cyclo-C(CHCH2)CHCHCHCH adsorbed on Ir(211) by RPBE//rev-vdW-DF2 (remark: the same calculation in rev-vdW-DF2 missed its lab check) → energy of formation from CH4(g) and H2(g) 7.03 eV
NH2NH adsorbed on Ru(0001) precovered with 1.3 dmbd per nm², 1.59 nm² cell, dmbd: 2,3-dimethylbutadiene by rev-vdW-DF2 (remark: this method missed its lab check on clean surfaces) → energy of formation from NH3(g) and H2(g) 0.28 eV
interstitial F in amorphous Ga-Zn oxide (Ga:Zn = 1:2), at a site where it rests at charge -1 as a fluoride ion, with F bonded to Ga at 2.01 Å, Ga at 2.11 Å, Zn at 2.28 Å, Fermi level at the conduction band minimum, against ½F2 by HSE06 (relaxed in HSE06) (remark: a learned potential made the glass; not checked against measurements; one site in one model) → defect formation energy E^f[X^q] for q = -1 -2.84 eV
interstitial O in a non-crystalline In-Ga-Zn mixed oxide (In:Ga:Zn = 2:1:1 by moles of metal), at a site where it rests at charge 0 as a peroxide ion, with O bonded to Ga at 1.87 Å, In at 2.22 Å, and O bonded to Zn at 2.12 Å, In at 2.13 Å, In at 2.50 Å, Fermi level at the conduction band minimum, against ½O2 by r2SCAN (remark: a learned potential made the glass; not checked against measurements, and a related check on crystals missed; one site in one model) → defect formation energy E^f[X^q] for q = 0 1.08 eV
substitutional N at the O site in amorphous InGaZnO4 quenched at 3 K/ps, at an O site originally bonded to Zn at 1.96 Å, Ga at 2.02 Å, In at 2.19 Å, In at 2.26 Å, Fermi level at the conduction band minimum, against ½N2 and ½O2 by HISS (remark: a learned potential made the glass; not checked against measurements, and a related check on crystals missed; one site in one model) → defect formation energy E^f[X^q] for q = +1 6.23 eV, defect formation energy E^f[X^q] for q = -1 3.51 eV
HCO adsorbed on Mo(110) already carrying 5.3 Cl adatoms per square nanometre, 1.12 nm² cell by optB88-vdW//rev-vdW-DF2 (remark: the same calculation in rev-vdW-DF2 missed its lab check on clean surfaces; the layer rearranges into a higher form than its reference, and a lower one may exist) → formation energy referenced to gas-phase CH4, H2O and H2 0.62 eV, change in adsorption energy relative to the clean surface (positive = weaker binding) 0.47 eV
MoO(NH) adsorbate on the mixed molybdenum/nitrogen termination of beta-Mo2N(001) by r2SCAN+rVV10//rev-vdW-DF2 (remark: the same calculation in rev-vdW-DF2 missed its lab check) → E_form using solid Mo and NH3, H2O and H2 gases as references -1.42 eV
F on O's site in amorphous In-Ga oxide (In:Ga = 3:1), at an O site originally bonded to Ga at 1.97 Å, In at 2.12 Å, In at 2.19 Å, In at 2.32 Å, Fermi level at the conduction band minimum, against ½F2 and ½O2 by HSE06 (remark: a learned potential made the glass; not checked against measurements; one site in one model) → defect formation energy E^f[X^q] for q = +1 -1.60 eV, defect formation energy E^f[X^q] for q = -1 0.82 eV
O-vacancy defect near the interface between Al2O3 and Al0.25Ga0.75N(0001), 3.2 Å into the amorphous Al2O3 from interface 2, the N face, (000-1), of Al0.25Ga0.75N against Al2O3, at a site bonded to 3 Al, Fermi level at the VBM of Al0.25Ga0.75N, against O2 molecules by HISS (remark: one site in one model; includes a wider rearrangement of the stack; not converged with the cell's size; a lower structure may be missing; not checked against measurements) → E^f (q = +2) -0.53 eV
RhCl adsorbed on CO-precovered Rh(111) with 4.0 CO per nm², 1.01 nm² cell by rev-vdW-DF2 (remark: this method missed its lab check on clean surfaces) → formation energy relative to Rh(s), HCl(g) and H2(g) 0.08 eV, change in adsorption energy relative to the clean surface (positive = weaker binding) -0.15 eV
hydrogen interstitial (H_i) in the vicinity of the SiO2–4H-SiC(1-100) interface, 1.8 Å into the amorphous SiO2 from interface 1, bonded to 1 O at charge +1, bonded to 1 O at charge -1, Fermi level at the VBM of 4H-SiC, against H2 molecules by HSE06 (remark: one site in one model; the H stays a proton, with its electrons on the stack's own atoms; not checked against measurements) → E^f (q = 0) 0.62 eV, E^f (q = -1) 2.24 eV
adsorbed Mo(OH)Cl4 on silicon-terminated MoSi2(10-11) (hexagonal polymorph) by rev-vdW-DF2 (remark: this method missed its lab check; the surface itself rearranges) → E_form using solid Mo and HCl, H2O and H2 gases as references -4.05 eV